{"compound": "zinc-blende beryllium sulfide", "method": "r2SCAN, from the elastic constants", "vL (polycrystal) [km s⁻¹]": 8.98, "polycrystalline transverse sound velocity [km s⁻¹]": 5.44, "Debye temperature θD calculated from elastic constants [K]": 731}
{"compound": "HgGaSbTe", "space_group": "R3m", "method": "r2SCAN, from the elastic constants", "vL (polycrystal) [km s⁻¹]": 3.34, "polycrystalline transverse sound velocity [km s⁻¹]": 1.82, "Debye temperature θD calculated from elastic constants [K]": 189}
{"compound": "AgHg2BS4", "space_group": "#31", "method": "r2SCAN, from the elastic constants", "vL (polycrystal) [km s⁻¹]": 3.85, "polycrystalline transverse sound velocity [km s⁻¹]": 1.83, "Debye temperature θD calculated from elastic constants [K]": 221}
{"compound": "ZnMoO4", "space_group": "P2/c", "method": "r2SCAN+U, from the elastic constants", "vL (polycrystal) [km s⁻¹]": 5.96, "polycrystalline transverse sound velocity [km s⁻¹]": 2.64, "Debye temperature θD calculated from elastic constants [K]": 392}
{"compound": "potassium metaarsenate", "space_group": "#2", "method": "r2SCAN, from the elastic constants", "vL (polycrystal) [km s⁻¹]": 3.47, "polycrystalline transverse sound velocity [km s⁻¹]": 1.84, "Debye temperature θD calculated from elastic constants [K]": 229}
{"compound": "Al2GeS", "space_group": "#122", "method": "r2SCAN, from the elastic constants", "vL (polycrystal) [km s⁻¹]": 6.31, "polycrystalline transverse sound velocity [km s⁻¹]": 3.56, "Debye temperature θD calculated from elastic constants [K]": 417}
{"compound": "β-Sr2SiO4", "space_group": "P21/c", "method": "r2SCAN, from the elastic constants", "vL (polycrystal) [km s⁻¹]": 5.91, "polycrystalline transverse sound velocity [km s⁻¹]": 3.31, "Debye temperature θD calculated from elastic constants [K]": 453}
{"compound": "Ba2S3", "space_group": "#109", "method": "r2SCAN, from the elastic constants", "vL (polycrystal) [km s⁻¹]": 3.70, "polycrystalline transverse sound velocity [km s⁻¹]": 1.93, "Debye temperature θD calculated from elastic constants [K]": 205}
{"compound": "calcium monophosphide", "space_group": "#189", "method": "r2SCAN, from the elastic constants", "vL (polycrystal) [km s⁻¹]": 6.55, "polycrystalline transverse sound velocity [km s⁻¹]": 3.86, "Debye temperature θD calculated from elastic constants [K]": 440}
{"compound": "chalcopyrite-type zinc tin phosphide", "experimental value": "Debye temperature 352 K (chalcopyrite)", "method": "r2SCAN, from the elastic constants", "vL (polycrystal) [km s⁻¹]": 5.35, "polycrystalline transverse sound velocity [km s⁻¹]": 3.10, "Debye temperature θD calculated from elastic constants [K]": 359}
{"compound": "SrZnOTe", "space_group": "P63mc", "method": "r2SCAN, from the elastic constants", "vL (polycrystal) [km s⁻¹]": 4.09, "polycrystalline transverse sound velocity [km s⁻¹]": 2.27, "Debye temperature θD calculated from elastic constants [K]": 263}
{"compound": "InVO4", "space_group": "Cmcm", "method": "r2SCAN, from the elastic constants", "vL (polycrystal) [km s⁻¹]": 5.61, "polycrystalline transverse sound velocity [km s⁻¹]": 3.10, "Debye temperature θD calculated from elastic constants [K]": 429}
{"compound": "Al4B6O15", "space_group": "#146", "method": "r2SCAN, from the elastic constants", "vL (polycrystal) [km s⁻¹]": 8.86, "polycrystalline transverse sound velocity [km s⁻¹]": 5.35, "Debye temperature θD calculated from elastic constants [K]": 803}
{"compound": "double perovskite Ba2NiMoO6", "space_group": "Fm-3m", "method": "r2SCAN+U, from the elastic constants", "vL (polycrystal) [km s⁻¹]": 6.08, "polycrystalline transverse sound velocity [km s⁻¹]": 3.40, "Debye temperature θD calculated from elastic constants [K]": 476}
{"compound": "Lu4Hf3O12", "space_group": "P-1", "method": "r2SCAN, from the elastic constants", "vL (polycrystal) [km s⁻¹]": 5.46, "polycrystalline transverse sound velocity [km s⁻¹]": 2.90, "Debye temperature θD calculated from elastic constants [K]": 412}
{"compound": "BiGaTeO6", "space_group": "P312", "method": "r2SCAN, from the elastic constants", "vL (polycrystal) [km s⁻¹]": 5.79, "polycrystalline transverse sound velocity [km s⁻¹]": 3.07, "Debye temperature θD calculated from elastic constants [K]": 431}
{"compound": "Y4Zr3O12", "space_group": "P1", "method": "r2SCAN, from the elastic constants", "vL (polycrystal) [km s⁻¹]": 7.17, "polycrystalline transverse sound velocity [km s⁻¹]": 3.81, "Debye temperature θD calculated from elastic constants [K]": 535}
{"compound": "Cu2MgGeTe4", "space_group": "I-42m", "method": "r2SCAN, from the elastic constants", "vL (polycrystal) [km s⁻¹]": 3.84, "polycrystalline transverse sound velocity [km s⁻¹]": 2.01, "Debye temperature θD calculated from elastic constants [K]": 217}
{"compound": "brownmillerite dicalcium aluminate", "method": "r2SCAN, from the elastic constants", "vL (polycrystal) [km s⁻¹]": 8.77, "polycrystalline transverse sound velocity [km s⁻¹]": 4.94, "Debye temperature θD calculated from elastic constants [K]": 726}
{"compound": "Ni4TiGeO8", "space_group": "#216", "method": "r2SCAN+U, from the elastic constants", "vL (polycrystal) [km s⁻¹]": 7.41, "polycrystalline transverse sound velocity [km s⁻¹]": 3.79, "Debye temperature θD calculated from elastic constants [K]": 582}
{"compound": "YLF", "space_group": "#88", "method": "r2SCAN, from the elastic constants", "vL (polycrystal) [km s⁻¹]": 5.75, "polycrystalline transverse sound velocity [km s⁻¹]": 2.90, "Debye temperature θD calculated from elastic constants [K]": 421}
{"compound": "Pt2Te2Se", "space_group": "R-3m", "method": "r2SCAN, from the elastic constants", "vL (polycrystal) [km s⁻¹]": 2.50, "polycrystalline transverse sound velocity [km s⁻¹]": 1.43, "Debye temperature θD calculated from elastic constants [K]": 142}
{"compound": "Sc3GaS6", "space_group": "R3", "method": "r2SCAN, from the elastic constants", "vL (polycrystal) [km s⁻¹]": 6.34, "polycrystalline transverse sound velocity [km s⁻¹]": 3.13, "Debye temperature θD calculated from elastic constants [K]": 380}
{"compound": "Ag2MgGeO4", "space_group": "#82", "method": "r2SCAN, from the elastic constants", "vL (polycrystal) [km s⁻¹]": 4.58, "polycrystalline transverse sound velocity [km s⁻¹]": 1.47, "Debye temperature θD calculated from elastic constants [K]": 200}
{"compound": "carlfriesite (CaTe3O8)", "method": "r2SCAN, from the elastic constants", "vL (polycrystal) [km s⁻¹]": 4.73, "polycrystalline transverse sound velocity [km s⁻¹]": 2.85, "Debye temperature θD calculated from elastic constants [K]": 384}
{"compound": "Zn2GeS4", "space_group": "#121", "method": "r2SCAN, from the elastic constants", "vL (polycrystal) [km s⁻¹]": 4.77, "polycrystalline transverse sound velocity [km s⁻¹]": 2.73, "Debye temperature θD calculated from elastic constants [K]": 322}
{"compound": "Be2Si2As3P", "space_group": "C2", "method": "r2SCAN, from the elastic constants", "vL (polycrystal) [km s⁻¹]": 6.83, "polycrystalline transverse sound velocity [km s⁻¹]": 4.23, "Debye temperature θD calculated from elastic constants [K]": 523}
{"compound": "wolframite-type MgWO4", "space_group": "P2/c", "method": "r2SCAN+U, from the elastic constants", "vL (polycrystal) [km s⁻¹]": 5.95, "polycrystalline transverse sound velocity [km s⁻¹]": 3.19, "Debye temperature θD calculated from elastic constants [K]": 473}
{"compound": "Fe(SeO3)F", "space_group": "#14", "method": "r2SCAN+U, from the elastic constants", "vL (polycrystal) [km s⁻¹]": 5.25, "polycrystalline transverse sound velocity [km s⁻¹]": 2.90, "Debye temperature θD calculated from elastic constants [K]": 402}
{"compound": "ordered Mg0.75Zn0.25O", "space_group": "#221", "method": "r2SCAN, from the elastic constants", "vL (polycrystal) [km s⁻¹]": 8.62, "polycrystalline transverse sound velocity [km s⁻¹]": 5.15, "Debye temperature θD calculated from elastic constants [K]": 802}
{"compound": "spinel magnesium chromite", "method": "r2SCAN+U, from the elastic constants", "vL (polycrystal) [km s⁻¹]": 8.11, "polycrystalline transverse sound velocity [km s⁻¹]": 4.18, "Debye temperature θD calculated from elastic constants [K]": 635}
{"compound": "YHS", "space_group": "#187", "method": "r2SCAN, from the elastic constants", "vL (polycrystal) [km s⁻¹]": 6.63, "polycrystalline transverse sound velocity [km s⁻¹]": 4.07, "Debye temperature θD calculated from elastic constants [K]": 539}